Calculated properties

TASK predicts that V_Si + 4 H near the Si4O5N2/Si(001) interface (1.0 angstroms inside the silicon from interface 1) (remark: one site in one model; a metastable level in HSE06; the defect moves or rebonds away from this site; the same calculation in HSE06 missed its lab check) has a +2/+1 trap level above the silicon valence band edge of 0.19 eV.
CCSD(T)//ωB97X-D3(BJ) gives the gas-phase dissociative electron attachment e⁻ + Zr(MeCp)Me → ZrMe + MeCp⁻ (remark: not checked against measurements; a ground state's spin is unsure; spin-contaminated) a 0 K thermochemical threshold energy of 2.92 eV.
HSE06 predicts that a V_O+NH defect near the interface of a-Al2O3 on β-Ga2O3(-201) (distance from interface 1 into the amorphous Al2O3: 1.1 Å) (remark: one site in one model; the passivant doesn't stay bonded at the defect; its depth differs with its charge) has a total spin magnetization in charge state +5 of 1 Bohr magnetons and a max. Hirshfeld spin per atom (N, q = +5) of 0.53 Bohr magnetons.
RPBE gives a substitutional Ta impurity at the W site paired with a substitutional N impurity at the S site (Ta_W–N_S) in 2H-S2W [No. 194] (2H polytype, at the measured lattice, charge 0, Cs symmetry, local vibrational mode: the 3rd highest of 4) a harmonic frequency of 571 1/cm.
HSE06 on r²SCAN geometries predicts that an In atom (bonded to 6 O; to 5 O without the defect; 2.63 Å from the defect) at interstitial H (charge -1; as a hydroxyl; nearest metals In at 2.5 Å, In at 2.6 Å, In at 2.7 Å, In at 2.7 Å and In at 3.0 Å) in amorphous In-Ga-Zn-O (In:Ga:Zn = 10:1:1) (remark: such values missed their lab check, which had only other elements; a learned potential made the glass; it may ionize in a larger cell; metals trap two of the electrons, and in HSE06 such forms are almost never as stable as charge +1; includes a lasting rearrangement of the glass) has a nuclear quadrupole interaction constant C_Q(¹¹⁵In) of -136 MHz.
DD-r²SCAN gives a substitutional Nb impurity at the Si site (Nb_Si) in zinc-blende Si0.5Ge0.5 (ordered alloy, ground-state structure in each charge state) (remark: not checked against measurements) a P_min (q = +1, EF at VBM), lowest principal value of the elastic dipole tensor Pij (P > 0 for expansion) of -9.1 eV, an intermediate principal value of the force dipole tensor (elastic dipole, positive for dilation of the crystal) in the +1 charge state, EF at the valence band top of 6.5 eV and a P1 in the +1 charge state for EF = Ev (elastic dipole principal values ordered P1 ≥ P2 ≥ P3, positive for dilatation of the crystal) of 6.5 eV.
PBEsol predicts that the band of the Si-N stretch of NH2 bonded to Si (mixed with the motion of the slab's own bonds; the lower in wavenumber of 2 such; one mode per cell) at the reacting site after the step Ru(dmbd)(CO)3 → Ru(dmbd)(CO)2* + CO (dmbd = 2,3-dimethylbutadiene) on β-Si3N4(0001) (NH2: 6.0 nm⁻², NH: 6.0 nm⁻²) (A_cell = 1.5 nm²) (remark: the product may have lower forms) has a ⟨d⟩ of the stretching bonds of 1.759 Å.
r²SCAN+rVV10 gives the ligand transfer F* + SiH2Cl2 → Cl* + SiH2FCl, which hands Cl to a top Al atom (originally bonded to 3 O and 3 F) on F-terminated α-Al2O3(0001) (15.3 F/nm²) (A = 1.37 nm² per surface cell) a ΔZPE of activation from the adsorbed state of -0.01 eV, a ΔZPE‡ (separated reactants → TS) of 0.01 eV and a zero-point vibrational energy correction to the adsorption energy before reaction of 0.02 eV.
ωB97X-D3(BJ) predicts that the gas-phase protolysis WCl6 + CH3CH2OH → W(CH3CH2O)Cl5 + HCl has a ΔS of reaction at 1 bar and 298 K of -6.1 J/(mol K) and a ZPE contribution to the enthalpy of reaction of -9.4 kJ/mol.
r²SCAN predicts that Fe [No. 229] (fully relaxed (123)[11-1] shear deformation) (remark: functionals differ widely for this metal) has a τ_true at shear strain γ = 1.4% of 0.69 GPa, a τ_true at shear strain γ = 3.5% of 1.61 GPa, a τ_true at shear strain γ = 7% of 2.52 GPa, a τ_true at shear strain γ = 10.5% of 4.59 GPa, a τ_true at shear strain γ = 14% of 6.52 GPa and a τ_true at shear strain γ = 17.5% of 7.60 GPa.
r²SCAN+rVV10 gives the band of the Si-O stretch of OH bonded to Si (mixed with the motion of the slab's own bonds; bend of OH bonded to Hf and Si; 6 modes per cell) at the reacting site after the step O-H* + Hf(OiPr)4 → O-Hf(OiPr)3* + iPrOH on low-cristobalite SiO2(101) (single-silanol coverage: 4.9 nm⁻²) (A_cell = 1.6 nm²) (remark: such values missed their lab check in r2SCAN+rVV10; the product may have lower forms) a harmonic vibrational frequency (intensity-weighted average) of 966 1/cm and a harmonic vibrational frequency upon H-to-D isotopic substitution of 931 1/cm.
PW6B95-D3(BJ)//ωB97X-D3(BJ) gives an intermediate of the gas-phase ligand exchange Ru(acac)2(CO)2 + AlH3 → RuH(acac)(CO)2 + AlH2(acac) (singlet, with both the old and the new bonds; acac: acetylacetonate) (remark: not checked against measurements) an enthalpy at 298 K with respect to the infinitely separated reactants of -169.1 kJ/mol.
ωB97X-D3(BJ) predicts that gaseous CrO2(SiHCl2)Cl (remark: a species has a lower, rearranged form) has a μ_tot of 1.01 D.
r²SCAN+rVV10 gives the reaction O-H* + (O)2SiCl2* → (O)3SiCl* + HCl (later ligand exchange; following O-H* + SiCl4 → O-SiCl3* + HCl and then O-H* + O-SiCl3* → (O)2SiCl2* + HCl; the grafted Si is bonded to three O of the surface) on hydroxylated monoclinic HfO2(001), with 7.6 bridging OH per nm² (1.06 nm² cell) a ΔZPE of the reaction to the separated products of -0.13 eV.
r²SCAN predicts that an O atom (bonded to 2 Ga and 1 Zn at 1.84 to 1.99 Å) (the higher in coupling of 2 such) in amorphous gallium zinc oxide with an atomic Ga:Zn ratio of 2:1 (quenched sample no. 4, free of defects) (remark: such values missed their lab check; a learned potential made the glass) has a ¹⁷O quadrupole coupling constant (C_Q) of 5.12 MHz and a η (EFG) of 0.71.
harmonic transition-state theory on RPBE//rev-vdW-DF2 gives CH3OH* → CH3O* + H* on Ir(111) precovered with 2.9 CH2CHCH2/nm² (lateral cell area: 1.03 nm²) a log10 of the reverse reaction rate per site in s⁻¹ at unit coverages and 300 °C of 9.9.